DFT results

We ran HSE06 on near-interfacial V_O defect containing 2 added H atoms, m-HfO2(001) on a-SiO2 (5.9 Å into the monoclinic HfO2 from interface 1) (remark: one site in one model; its depth differs with its charge; this method missed its lab check) and found that its E(+2/0) − E_v, m-HfO2 is 4.12 eV and its E(0/-2) − E_v, m-HfO2 is 5.27 eV.